Rh (metallic rhodium) [Fm3̄m], solute Ni on the (111) surface, unreconstructed vicinal (332), close-packed B-type steps (triangular microfacet), terrace width 12.3 Å, one Ni per 8.0 Å of step length, Ni adatom at an hcp terrace site
functional: RPBE on rescaled PBEsol geometries
magnetic moment of Ni: 0.8 μB

bare (0001)-oriented ruthenium surface, ordered monolayer of the alkyne C8H6 (R-C≡CH → RCC* + ½ H2, R = phenyl), 2-molecule cell, 3.97 molecules/nm²
functional: r²SCAN+rVV10 on rev-vdW-DF2 geometries
remark: not checked against measurements
reaction energy per molecule (from the uncoated surface and the gas, negative if favourable): -3.12 eV
work function of the uncoated surface: 5.17 eV

aqueous conversion of [Sn(C2O4)(OH)2(H2O)2] (octahedral, singlet, ligand bound by 2 carboxyl O) to [Sn(C2O4)(OH)2(H2O)3] (pentagonal bipyramidal, singlet, ligand bound by 2 carboxyl O), balanced by liquid water; ligand, in any protonation state: oxalate
functional: r²SCAN-D4/SMD//B3LYP-D4 with no outer waters
remark: not checked against measurements
standard Gibbs energy change at 25 °C: 13.4 kJ/mol

pristine NiSi(010) in the Pnma setting with b as the smallest lattice parameter, surface Ni atom (bonded to 5 Si, and to Ga of the adsorbate; 0.1 Å below the adsorbate-free surface's top heavy atom) beside reacted GaEt3 (split into C2H5Ga (on Ni) and 2 × C2H5 (on Si)), at a coverage of 0.89/nm²
functional: r²SCAN+rVV10
remark: the thin slab distorts; the surface is metastable, as it has a lower form; other products may be lower
shortest bond length Ni-Si: 2.29 Å
longest bond length Ni-Si: 2.66 Å
bond length Ni-Ga (to the adsorbate): 2.35 Å

bare Cu(111) following chlorine adsorption, 4.6 × 10¹⁴ cm⁻² Cl added, removal of one surface atom as Cu(g), cell area 0.66 nm²
functional: r²SCAN+rVV10
remark: not checked against measurements; an upper bound
removal energy (at the easiest site found, with any ligands taken from the surface): 4.63 eV

gas-phase DEA channel RhCl₂(OH) + e⁻ → RhCl₂ + OH⁻
functional: r²SCAN-D4//ωB97X-D3(BJ)
remark: not checked against measurements; a ground state's spin is unsure
thermochemical threshold energy at 0 K: 0.82 eV

polar orthorhombic (Pca21) Hf₀.₅Zr₀.₅O₂ with Y on 6.25% of the cation sites and compensating vacancies on 1.56% of the O sites, Hf₁₅Zr₁₅Y₂O₆₃ SQS (one configuration), (111) film, in-plane strain +1% biaxial, single domain, long axis labelled 1, polarization axis labelled 3 with its sense taken from the fluorite parent
functional: r²SCAN+rVV10
remark: not checked against measurements
piezoelectric constant d33,f of a clamped film (along its normal): -1.21 pm/V

gaseous Sn(SMe)4⁺, doublet, cation of: tetrakis(methanethiolato)tin
functional: ωB97X-D3(BJ)
shortest Sn-S distance (center to ligand): 2.327 Å
longest Sn-S distance (center to ligand): 2.433 Å
smallest S-Sn-S angle: 73 degrees
largest S-Sn-S angle: 120 degrees

bare RuAl (110) substrate, F atom (bonded to Al and Ru of the surface) of reacted XeF2 (split into Xe (on Ru), F (on Al) and F (on Al and Ru)), at a coverage of 1.00/nm²
functional: PBEsol ΔSCF on r²SCAN+rVV10 geometries
remark: not checked against measurements; other products may be lower
core-level F 1s binding-energy shift (relative to F bonded to Xe in gaseous XeF2, after adding the adsorbate-free surface's work function): -2.52 eV

Ti at the Cu(111)/Ti-terminated TiN(111) coincidence interface, 0.66 nm² of interface per solute atom, surface cell ratio 4:3, relative rotation 30°, residual TiN strain -2.4% / -2.4%
functional: r2SCAN
remark: not checked against measurements; an idealized interface, with no sites tried inside the TiN; the conductor would break within itself first
free-surface segregation energy from a substitutional site in bulk Cu (negative if bound) (solute on the TiN fracture surface): 0.44 eV

fluorosilicate glass (SiOF) with 7% F (modelled as Si36F8O68), one triplet O2 molecule, at one cell's lowest site, centred 3.15 Å from the nearest atom of the undisturbed glass, closest contact O to O 3.05 Å, at rest
functional: r²SCAN+rVV10
remark: the glass is a bond-switching model; the search can miss sites where the gas takes an electron or reacts
Bader charge of the molecule: -0.01 e
share of the free molecule's spin that stays on it: 0.99
bond length in the molecule: 1.225 Å
largest displacement of an atom of the glass: 0.04 Å
strain energy of the glass: 0.00 eV

the gas-phase ion-pair formation e⁻ + AsOCl2 → AsCl2⁺ + O⁻ + e⁻
functional: r²SCAN-D4//ωB97X-D3(BJ)
remark: not checked against measurements
thermochemical threshold energy at 0 K: 10.67 eV

alpha-quartz SiO2 [P3221], S on O's site next to a vacancy of Si, charge +2, atom: S with 3 O at 1.54 to 1.57 Å, part of the defect
functional: PBEsol ΔSCF on r²SCAN geometries
remark: such values missed their lab check, which had only other elements; an unsure alignment
core-level S 2p binding-energy shift (relative to S on O's site at charge 0): 7.99 eV

the reaction NH3* + Cl* → NH2* + HCl* on Si-terminated C54-TiSi2(111)
functional: RPBE//rev-vdW-DF2
activation barrier from the separately adsorbed reactants: 1.00 eV

amorphous HfAl₂O₅ with one added Ru atom, charge state 0, averaged over cells
functional: r2SCAN
remark: a learned potential made the glass; a saddle is unconfirmed
Bader charge of Ru (at the transition state of migration): 0.03 e
net spin moment (at the transition state of migration): 0 μB
distance from Ru to its nearest atom (at the transition state of migration): 2.05 Å
strain energy of the glass (at the transition state of migration): 1.25 eV

initially bare α-Al₂O₃(0001) with 0.7 × 10¹⁴ O atoms/cm² each replaced by 2 Cl, reaction O(surface) + Cl2(g) → 2 Cl(surface) + 1/2 O2(g), cell area 1.37 nm²
functional: HSE06//r²SCAN+rVV10
remark: not checked against measurements
mean reaction energy (from zero up to this coverage): -1.01 eV

BF₃ on Si(100)-(2×1) with each dimer atom capped by a single H, adsorbed as the whole molecule, 0.85 per square nanometre
functional: RPBE-D3//r²SCAN+rVV10
remark: not checked against measurements
adsorption energy (negative if bound): -0.13 eV

solid Al(NH3)Cl3, molecular crystal, space group Pbca, 8 formula units per primitive cell
functional: r²SCAN-D4//rev-vdW-DF2
remark: the same calculation in rev-vdW-DF2 missed its lab check on differences between like compounds; melting and decomposition are ignored
log10 of the vapor pressure in Pa (25 °C): -3.4
log10 of the vapor pressure in Pa (125 °C): 1.1
log10 of the vapor pressure in Pa (175 °C): 2.6
log10 of the vapor pressure in Pa (225 °C): 3.7
sublimation temperature at a vapor pressure of 1 Torr: 432 K

an O vacancy near the interface of amorphous HfO2 on amorphous InGaZnO4, 6.5 Å into the amorphous InGaZnO4 from interface 2, at a site bonded to 1 Ga + 1 In + 1 Zn
functional: r2SCAN
remark: one site in one model; a metastable level in HSE06; the glass itself may hold the carrier; the same calculation in HSE06 missed its lab check
transition level above valence band of amorphous InGaZnO4 (+1/0): 0.78 eV

V_O near the interfaces of SiO₂ on the two polar faces of 4H-SiC, 2.6 Å deep in amorphous SiO₂ measured from interface 1, SiO₂ on the (0001) Si face of 4H-SiC, site bonded to 2 Si atoms
functional: r2SCAN
remark: one site in one model; one charge is only metastable; the carrier is trapped on other atoms nearby; the same calculation in HSE06 missed its lab check
transition level above valence band of 4H-SiC (+1/0): -0.12 eV

gas-phase reaction HfCp2Cl2 + Si(OH)3(Si(OH)3) → Hf(Si(OH)3)Cp2Cl + SiCl(OH)3, second reactant: a molecular model of an oxygen vacancy, which is an Si-Si bond; surface modeled: silica
functional: r²SCAN-D4//ωB97X-D3(BJ)
remark: not checked against measurements
reaction enthalpy at 298 K: 45.1 kJ/mol

gas-phase reaction Ag(dmp) → Ag + dmp, dmp: 3-dimethylaminopropyl
functional: ωB97M-V//PBE0-D3(BJ)
remark: not checked against measurements
bond dissociation enthalpy at 298 K: 179.5 kJ/mol
Gibbs energy of reaction at 298 K and 1 bar: 137 kJ/mol
Gibbs energy of reaction at 500 K and 1 bar: 108 kJ/mol
Gibbs energy of reaction at 700 K and 1 bar: 77 kJ/mol

Ru(CO)₂(PF₃)⁻ formation from gaseous Ru(CO)₃(PF₃) by electron-induced dipolar dissociation with loss of CO⁺
functional: B2GP-PLYP-D3(BJ)//ωB97X-D3(BJ)
remark: not checked against measurements
thermochemical threshold energy at 0 K: 13.68 eV

monoclinic hafnium dioxide [P2₁/c], Cr substitutional on Hf, charge -1, spin 3/2, about C1 symmetry, nucleus: O with 1 Cr at 1.94 Å and 2 Hf at 2.04 to 2.05 Å, 1.94 Å from the atom with the most spin
functional: HSE06
isotropic ¹⁷O hyperfine coupling a: 2.56 MHz
axial ¹⁷O hyperfine coupling b (A∥ = a + 2b): 2.07 MHz
quadrupole coupling eQVzz/h of ¹⁷O: -1.98 MHz
field-gradient asymmetry η: 0.84
net spin on the atom (in its Voronoi cell): 0.006 electrons
net s spin on the atom (in its PAW sphere): -0.001 electrons

amorphous 2:1:3 indium-gallium-zinc oxide, In atom (neighbours O at 2.08, 2.15, 2.23 and 2.43 Å; H at 2.02 Å; nearest metal Zn at 3.04 Å; 2.02 Å from the defect) at an O vacancy holding one H (charge 0; as H on metal; the missing O was bonded to 2 In and 1 Zn; nearest metals Zn at 1.8 Å, In at 2.1 Å, In at 2.3 Å, In at 3.4 Å and Zn at 3.4 Å)
functional: HSE06 on r²SCAN geometries
remark: a learned potential made the glass; it may ionize in a larger cell; this form is never the stable one in HSE06
net s spin on the atom (in its PAW sphere): 0.061 electrons
net p spin on the atom (in its PAW sphere): 0.038 electrons
net d spin on the atom (in its PAW sphere): 0.009 electrons

reaction of adsorbed Ta(CH₃CH(CH₂)CH₃)Br₄ with adsorbed H to give adsorbed TaBr₄ and CH₃CH(CH₃)CH₃ on Al-terminated Al₃Ta(110)
functional: harmonic transition-state theory on RPBE//rev-vdW-DF2
log10 of the forward rate constant in s⁻¹ (200 °C, per site at unit coverages): 7.3
log10 of the forward rate constant in s⁻¹ (300 °C, per site at unit coverages): 8.4
log10 of the forward rate constant in s⁻¹ (400 °C, per site at unit coverages): 9.2
log10 of the backward rate constant in s⁻¹ (300 °C, per site at unit coverages): -9.0

electron-impact dissociative attachment of MoCl₂(CO)₃ gas forming MoCl(CO)₃ and Cl⁻
functional: PBE0-D3(BJ)//ωB97X-D3(BJ)
remark: not checked against measurements; a ground state's spin is unsure
thermochemical threshold energy at 0 K: -0.48 eV

beta-silicon nitride, B substitutional on Si paired with a P substitutional on Si, charge +1, spin 1/2, about C1 symmetry, nucleus: Si with 4 N at 1.71 to 1.82 Å, 1.82 Å from the atom with the most spin
functional: HSE06
remark: the isotropic part lacks core polarization
isotropic ²⁹Si hyperfine coupling a: 26.0 MHz
axial ²⁹Si hyperfine coupling b (A∥ = a + 2b): 0.29 MHz

Ge dangling bond with three Ge back-bonds in the near-interface region of Ge(001) covered by HfO₂, 0.4 Å deep in Ge, interface 1, top HfO₂/Ge(001) interface
functional: HSE06
remark: one site in one model; this method failed its lab check on Si and SiC; includes rebonding
vertical level above valence band of Ge (charge 0 to -1): 0.40 eV
relaxation energy after the vertical transition (charge 0 to -1): 0.33 eV
mass-weighted displacement ΔQ between the charge states (0/-1): 4.4 amu^½ Å

CH3N(CH2)CH3 adsorbed on Al-terminated Al3Ti(110)
functional: rev-vdW-DF2
shortest bond from adsorbate C to surface Al: 2.06 Å
shortest bond from adsorbate N to surface Al: 2.07 Å
longest C-N bond length within the adsorbate: 1.51 Å

amorphous 2:1:2 indium-gallium-zinc oxide, O atom (bonded to 2 In and 1 Zn; 3.95 Å from the defect) at an O vacancy (charge +2; the missing O was bonded to 2 In and 1 Zn; nearest metals In at 2.3 Å, In at 2.4 Å, Zn at 2.8 Å, In at 2.8 Å and In at 3.1 Å)
functional: LAK on r²SCAN geometries
remark: such values missed their lab check; a learned potential made the glass
quadrupole coupling C_Q of ¹⁷O: 3.67 MHz

Mo (molybdenum) [Im3̄m], step along [1-10] on the (110) surface, stepped (7 7 2̄) face without reconstruction, monolayer steps, 10.9 Å terrace width, mean of the 10-coordinate Mo atoms counting bonds up to 3.25 Å
functional: PBEsol
outward displacement from the bulk site (normal to the vicinal surface): -0.09 Å
mean change in its bond lengths from the bulk: -1.3 %
centre of its occupied d states (relative to the Fermi level): -2.33 eV